Calculated properties

We ran DD-RSH-CAM on V vacancy in Ca2VO4Cl [Pbcm] (remark: further charges may be stable) and found that its ε(-/2-) − E<sub>v</sub> is 4.33 eV, its E<sub>c</sub> − ε(-/2-) is 2.47 eV, its ε(2-/3-) − E<sub>v</sub> is 5.08 eV, its E<sub>c</sub> − ε(2-/3-) is 1.72 eV, its ε(3-/4-) − E<sub>v</sub> is 5.40 eV and its E<sub>c</sub> − ε(3-/4-) is 1.40 eV. When a Se dopant on a P site in BaP<sub>8</sub> [#2] (crystallographic site 2i, (x, y, z) = (0.1, 0.38, 0.67)) is calculated with r2SCAN with HSE06 band edges, the ε(+/0) − E<sub>v</sub> is 0.87 eV, the E<sub>c</sub> − ε(+/0) is 0.58 eV, the ε(0/-) − E<sub>v</sub> is 0.98 eV and the E<sub>c</sub> − ε(0/-) is 0.46 eV. When interstitial Fe in alpha-Al2O3 [R-3c] is calculated with HSE, the ε(4+/3+) − E<sub>v</sub> is 0.00 eV, the E<sub>c</sub> − ε(4+/3+) is 8.09 eV, the ε(3+/2+) − E<sub>v</sub> is 1.77 eV, the E<sub>c</sub> − ε(3+/2+) is 6.33 eV, the ε(2+/+) − E<sub>v</sub> is 4.64 eV and the E<sub>c</sub> − ε(2+/+) is 3.46 eV. We ran HSE on a Si dopant on a Ga site in Ag<sub>2</sub>Ga<sub>2</sub>Te<sub>3</sub>Se [#5] and found that its ε(+/0) − E<sub>v</sub> is 1.25 eV and its E<sub>c</sub> − ε(+/0) is 0.01 eV. When the complex formed by a Sn dopant on an In site and a C dopant on an O site in bixbyite indium sesquioxide [#206] is calculated with HSE, the ε(2+/0) − E<sub>v</sub> is 2.33 eV and the E<sub>c</sub> − ε(2+/0) is 0.28 eV. We ran r2SCAN with HSE06 band edges on H in an interstitial position in ordered In<sub>0.25</sub>Ga<sub>0.75</sub>N [#156] and found that its ε(+/0) − E<sub>v</sub> is 1.84 eV and its E<sub>c</sub> − ε(+/0) is 0.02 eV. When a S self-interstitial in SrMg<sub>2</sub>S<sub>3</sub> [#164] is calculated with HSE, the ε(2+/+) − E<sub>v</sub> is 0.13 eV, the E<sub>c</sub> − ε(2+/+) is 3.41 eV, the ε(+/0) − E<sub>v</sub> is 0.35 eV and the E<sub>c</sub> − ε(+/0) is 3.19 eV. We ran r2SCAN+rVV10 with HSE06 band edges on Ca vacancy in Ca3AsCl3 [Pm-3m] (remark: further charges may be stable) and found that its ε(-/2-) − E<sub>v</sub> is 1.51 eV and its E<sub>c</sub> − ε(-/2-) is 1.22 eV. When a N dopant on an O site in CaGe<sub>4</sub>O<sub>9</sub> [#5] (Wyckoff site 2a, x = 0, y = 0.23, z = 0) is calculated with HSE, the ε(0/-) − E<sub>v</sub> is 2.46 eV and the E<sub>c</sub> − ε(0/-) is 2.70 eV. We ran HSE on Cl on O's site in Rb2Cd(SeO3)2 [R-3m] and found that its ε(+/0) − E<sub>v</sub> is 2.51 eV, its E<sub>c</sub> − ε(+/0) is 2.93 eV, its ε(0/-) − E<sub>v</sub> is 3.64 eV and its E<sub>c</sub> − ε(0/-) is 1.80 eV. When an O dopant on a S site in α-germanium monosulfide is calculated with r2SCAN+rVV10 with HSE06 band edges, the ε(0/2-) − E<sub>v</sub> is 1.60 eV and the E<sub>c</sub> − ε(0/2-) is 0.09 eV. We ran DD-RSH-CAM on an Al self-interstitial in CaTi2O4-type magnesium aluminum oxide and found that its ε(3+/+) − E<sub>v</sub> is 6.09 eV and its E<sub>c</sub> − ε(3+/+) is 3.00 eV.